First-principles data

When tetragonal Tl2Ba2AgO6 (space group I4/mmm) is calculated with DFT-r2SCAN, the transparency bandwidth above the lowest plasmon energy is 1.13 eV, the spectral bandwidth of optical hyperbolicity is 0.96 eV, the CIE 1976 a,b chroma is 7, the L* is 45, the redness (a*) is -4 and the CIELAB b* is -6.
When rhombohedral Li15Cu8Al6 (space group R-3m) is calculated with DFT-r2SCAN, the transparency bandwidth above the lowest plasmon energy is 0.00 eV, the spectral bandwidth of optical hyperbolicity is 0.00 eV, the CIE 1976 a,b chroma is 17, the L* is 93, the redness (a*) is -4 and the CIELAB b* is 17.
We ran r2SCAN+rVV10 on trigonal Lu3H2Br4 (space group P-3m1) and found that its transparency bandwidth above the lowest plasmon energy is 0.00 eV, its spectral bandwidth of optical hyperbolicity is 0.54 eV, its CIE 1976 a,b chroma is 8, its L* is 50, its redness (a*) is -1 and its CIELAB b* is -8.
We ran DFT-r2SCAN on Li3MgPd2Ge2 (space group I-42d) and found that its transparency bandwidth above the lowest plasmon energy is 0.00 eV, its spectral bandwidth of optical hyperbolicity is 0.00 eV, its CIE 1976 a,b chroma is 72, its L* is 85, its redness (a*) is 3 and its CIELAB b* is 72.
When NaMgPd2Sb2 (space group P-4m2) is calculated with DFT-r2SCAN, the transparency bandwidth above the lowest plasmon energy is 0.00 eV, the spectral bandwidth of optical hyperbolicity is 0.00 eV, the CIE 1976 a,b chroma is 61, the L* is 80, the redness (a*) is 15 and the CIELAB b* is 59.
When hexagonal CaPt3B2 (space group P6/mmm) is calculated with DFT-r2SCAN, the transparency bandwidth above the lowest plasmon energy is 0.00 eV, the spectral bandwidth of optical hyperbolicity is 0.00 eV, the CIE 1976 a,b chroma is 3, the L* is 81, the redness (a*) is 3 and the CIELAB b* is 2.
When CaBiI (space group P4/nmm) is calculated with DFT-r2SCAN, the transparency bandwidth above the lowest plasmon energy is 0.00 eV, the spectral bandwidth of optical hyperbolicity is 2.01 eV, the CIE 1976 a,b chroma is 31, the L* is 73, the redness (a*) is 14 and the CIELAB b* is 28.